[LAK ΔSCF on r²SCAN geometries] amorphous HfO2 film with TiN(001) top and bottom electrodes and 5.2 × 10¹⁴ cm⁻² of extra oxygen, Ti atom (bonded to 1 O at 1.80 Å and 5 N at 2.09 to 2.24 Å; bonded to the added O; in the electrode's outer plane) at interstitial O (1.8 Å into the amorphous HfO2 from the electrode's outer plane) in a stack (remark: atoms' shifts narrowly missed their lab check; one small model of the interface; the stack has a lower, rebuilt form; includes a wider rearrangement of the stack; atoms move off their sites): core-level Ti 2p3/2 binding energy (from the Fermi level, calibrated to one measured line) = 455.91 eV, core-level Ti 2p binding-energy shift (relative to the mean line inside the electrode without the defect) = 0.98 eV
[r²SCAN ΔSCF on r²SCAN+rVV10 geometries] bare TiN(100), surface Ti atom (bonded to 5 N, and to N of the adsorbate; 0.1 Å above the adsorbate-free surface's top heavy atom) beside intact adsorbed pyridine, coverage 0.86 per nm² (remark: its lab check passed, but had no case like this; its calibration, in a metal, may not carry over): core-level Ti 2p3/2 binding energy (from the Fermi level, calibrated to one measured line) = 455.13 eV
[LAK ΔSCF on r²SCAN geometries] amorphous SiO2 film with TiN(001) top and bottom electrodes and 1.7 × 10¹⁴ cm⁻² of extra oxygen, Ti atom (bonded to 1 O at 1.78 Å and 5 N at 2.08 to 2.38 Å; bonded to the added O; 0.3 Å outside the electrode's outer plane) at interstitial O (2.0 Å into the amorphous SiO2 from the electrode's outer plane) in a stack (remark: atoms' shifts narrowly missed their lab check; one small model of the interface): core-level Ti 2p3/2 binding energy (from the Fermi level, calibrated to one measured line) = 455.96 eV, core-level Ti 2p binding-energy shift (relative to the mean line inside the electrode without the defect) = 0.99 eV
[RPBE ΔSCF on r²SCAN+rVV10 geometries] bare C54-TiSi2(001), surface Ti atom (bonded to 8 Si, and to Cl and Mo of the adsorbate; level with the adsorbate-free surface's top heavy atom) beside intact adsorbed MoO2Cl2, coverage 0.64 per nm² (remark: its lab check passed, but had no case like this; the thin slab distorts; the surface is metastable, as it has a lower form; partly dissociated, with a bond stretched by over 18%; its calibration, in a metal, may not carry over; at best metastable, as a reacted form is lower): core-level Ti 2p3/2 binding energy (from the Fermi level, calibrated to one measured line) = 453.97 eV
[PBEsol ΔSCF on r²SCAN+rVV10 geometries] hydroxylated anatase TiO2(001), with 4.7 terminal OH per nm², surface Ti atom (bonded to 5 O, and to S of the adsorbate; 1.6 Å below the adsorbate-free surface's top heavy atom) beside intact adsorbed EtSH, coverage 0.78 per nm² (remark: its lab check passed, but had no case like this; the real surface's full reconstruction is left out; its calibration, in a metal, may not carry over; less sure for a transition metal in a compound): core-level Ti 2p3/2 binding energy (from the vacuum level of the adsorbate-free surface, calibrated to one measured line) = 462.87 eV
[LAK ΔSCF on r²SCAN geometries] (001)-oriented monoclinic HfO2 between (001)-oriented Ti3AlC electrodes, Ti atom (bonded to 1 O at 1.94 Å, 1 C at 2.09 Å and 4 Al at 2.75 to 3.05 Å; in the electrode's outer plane) in a stack (remark: atoms' shifts narrowly missed their lab check; one small model of the interface; the stack's own moments are left out): core-level Ti 2p3/2 binding energy (from the Fermi level, calibrated to one measured line) = 454.50 eV, core-level Ti 2p binding-energy shift (relative to the mean line inside the electrode) = 0.39 eV
[RPBE ΔSCF on r²SCAN+rVV10 geometries] gaseous tetrakis(ethylmethylamido)titanium (Ti(NEtMe)4), Ti atom (bonded to 4 N), in the isolated-molecule limit (remark: its calibration, in a metal, may not carry over; less sure for a transition metal in a compound): core-level Ti 2p3/2 binding energy (from the vacuum level, calibrated to one measured line) = 460.27 eV
[PBEsol ΔSCF on r²SCAN geometries] amorphous ZrO2 sandwiched between TiN(001) electrodes, Ti atom (bonded to 6 N at 2.09 to 2.13 Å; 4.2 Å into the electrode from the electrode's outer plane) in a stack (remark: atoms' shifts narrowly missed their lab check; one small model of the interface; the stack has a lower, rebuilt form): core-level Ti 2p3/2 binding energy (from the Fermi level, calibrated to one measured line) = 455.58 eV, core-level Ti 2p binding-energy shift (relative to the mean line inside the electrode) = 0.00 eV, initial-state part of the Ti 2p shift (relative to the mean line inside the electrode) = 0.00 eV, final-state (screening) part of the Ti 2p shift (relative to the mean line inside the electrode) = 0.00 eV
[r²SCAN ΔSCF on r²SCAN+rVV10 geometries] bare Ru(0001) surface, Ti atom (bonded to 4 Cl, and to Ru of the surface) of intact adsorbed TiCl4, adsorption density 0.99 nm⁻² (remark: its lab check passed, but had no case like this; its calibration, in a metal, may not carry over; less sure for a transition metal in a compound): core-level Ti 2p3/2 binding energy (from the Fermi level, calibrated to one measured line) = 454.61 eV
[RPBE ΔSCF on r²SCAN+rVV10 geometries] bare CoSi2(111) slab whose topmost trilayer is Si–Co–Si, Ti atom (bonded to 4 F, and to Co of the surface) of intact adsorbed TiF4, adsorption density 0.91 nm⁻² (remark: its lab check passed, but had no case like this; its calibration, in a metal, may not carry over; less sure for a transition metal in a compound): core-level Ti 2p3/2 binding energy (from the Fermi level, calibrated to one measured line) = 455.86 eV